| formula | space group | case | theory | remark | result |
|---|---|---|---|---|---|
| Si2ON2 (disilicon dinitride oxide) | Cmc21, #36 | Na_Si center | HSE06 | - | transition level above valence band (-2/-3) 3.03 eV; transition level below conduction band (-2/-3) 3.56 eV |
| Hf3SnO8 | P2 | N on O's site, site 2e at 0.23 0.92 0.33, in the growth that favours it most | r²SCAN with HSE06 band edges | - | formation energy with Fermi level in mid gap 2.79 eV |
| DyPtSb | F-43m, #216 | small electron polaron | r2SCAN | no self-trapped carrier was found | trapping energy 0.00 eV |
| ZrIn3 | I4/mmm, #139 | v_Zr[0] center, Zr-rich | r2SCAN | - | formation energy 1.40 eV |
| CaMn(BO3)2 (01-12) surface | R-3, #148 | top layer half a plane of O, then B, O, half a plane of O and CaMn, from the bulk band edges | HSE06 | - | electron affinity 4.85 eV |
| HgCdSe2 (101) surface | I-42d, #122 | top layer half a plane of Hg, then Se and Cd, from the bulk band edges | r²SCAN+rVV10 | - | ionization potential 5.93 eV |
| monoclinic hafnium oxide | - | Ca_Hf-C_O | r2SCAN | the host may rearrange around C_O–Ca_Hf(+1) | binding energy (positive if they attract) (C_O(+3) + Ca_Hf(-2) → C_O–Ca_Hf(+1)) 2.10 eV |
| 9R-BaMnO3 | R-3m | (10-11) surface, ending in BaO over Ba, from the bulk band edges | HSE06 | - | electron affinity 1.15 eV |
| Mg3ZnO4 | Pm-3m, #221 | v_O center, Wyckoff position 3d (0.5, 0, 0), growth conditions most favorable for the defect | r²SCAN with HSE06 band edges | further charges may be stable | formation energy with Fermi level at valence band top (charge +2) -1.67 eV; formation energy with Fermi level at valence band top (charge +1) 0.29 eV; formation energy with Fermi level at valence band top (charge 0) 2.81 eV |
| delafossite copper scandium oxide (01-15) surface | R-3m, #166 | top layer half a plane of ScO2, then Cu, from the bulk band edges | HSE06 | - | ionization potential 6.01 eV |
| HfNi4P2 | P42/mnm, #136 | Mn at infinite dilution | r2SCAN | it replaces Hf; with a chemical potential of -2.46 eV for the replaced atom | heat of solution from its element -0.31 eV |
| TaNbO5 (30-2) surface | P21/c, #14 | top layer half a plane of O, then half a plane of O and NbO | r2SCAN | - | filled surface states above valence top 0.71 eV; empty surface states below conduction bottom 0.11 eV; tensile surface stress averaged over directions 0.7 N/m |